LDA gives Ru₄MoNb₅ in P4/mmm, no. 123 a theoretical band gap of 0.00 eV.
LDA predicts that HfTi₂BaO₆ in P4/mmm, no. 123 has a theoretical band gap of 0.00 eV.
r2SCANh gives Al3BAs3Sb in Amm2 (-3% uniaxial strain along [001]) a theoretical band gap of 1.45 eV.
rVV10 predicts that C₂H₇N₃Se₂ in P1̄, no. 2 has a theoretical band gap of 0.93 eV.
rev-vdW-DF2 gives PtS₂F₂ in C2/m, no. 12 (under 1.5 GPa pressure) a theoretical band gap of 0.00 eV.
When As2S3 (monoclinic, P21/c) is measured, the band gap is 2.5 eV. HSE06+D3(BJ) predicts that As2S3 in P21/m has a theoretical band gap of 1.15 eV.
HSE06 gives NbSbTe in P4/nmm a theoretical band gap of 0.00 eV.
DD-r2SCANH predicts that NaB₆C in Amm2, no. 38 (biaxially strained by +3% in the (001) plane, cell otherwise fixed) (remark: doubtful: the k-points may have missed a band edge, or a crossing of bands) has a theoretical band gap of 2.51 eV.
r2SCAN predicts that Ni₂ScSi₃ in I4/mmm, no. 139 (+2% uniaxial deformation along [100]) has a theoretical band gap of 0.00 eV.
PBEsol gives Al₂Co₂AuFeTi₂ in P4̄m2, no. 115 (biaxial ε_∥ = -1.5%, (001) plane) a theoretical band gap of 0.00 eV.
PBEsol+SOC predicts that Cu₆PtNi in P4/mmm, no. 123 has a theoretical band gap of 0.00 eV.
r2SCANh gives ordered Hf₀.₂₅Zr₀.₇₅Se₃ in Cm, no. 8 (uniaxial strain ∥ [010]: +3%, transverse dimensions constant) a theoretical band gap of 1.43 eV.
GW (G₀W₀@HSE06) gives KSbI₄ in C2/m, no. 12 a theoretical band gap of 2.86 eV.
PBE0@PBE predicts that Ag₃Rb₃As₂ in R3̄m, no. 166 (keeping the K₃Ag₃As₂ lattice) has a theoretical band gap of 2.49 eV.
As measured, unstrained YVO4 (I41/amd) has a band gap of 3.5 eV. HSE06 predicts that scheelite-type YVO4 in I41/a (-1.5% uniaxial strain along [001]) has a theoretical band gap of 4.48 eV.
HSE12 gives ordered Zr₀.₅Ti₀.₅FeIrIn in P4̄m2, no. 115 a theoretical band gap of 1.52 eV.
PBEsol gives Mo₃Ti₄ in R3̄m, no. 166 a theoretical band gap of 0.00 eV.
r2SCAN gives Ta5Pd2 in I4/mmm (+2.4% uniaxial strain along [100]) a theoretical band gap of 0.00 eV.
PBEsol gives NiRh₂Cs₂S₄ in Cm, no. 8 (remark: doubtful: the gap is so narrow that the bands may be crossed or inverted) a theoretical band gap of 0.07 eV.
WC predicts that Ni₇CoSi₂Ge₂ in Pm, no. 6 (under 5 GPa pressure) has a theoretical band gap of 0.00 eV.
HSE06 gives CoRu₄Mo₃ in Cmm2, no. 35 a theoretical band gap of 0.00 eV.
HISS gives Ni₃CoMgO₈ in R3̄m, no. 166 (biaxially strained by +3% in the (112̄0) plane, cell otherwise fixed) a theoretical band gap of 0.00 eV.
PBEsol gives Co₃NiSi₈ in Cmmm, no. 65 (biaxial ε_∥ = -0.8%, (001) plane) a theoretical band gap of 0.00 eV.
HSE06 gives Zn₃CdMg₃O₇ in R3m, no. 160 a theoretical band gap of 2.09 eV.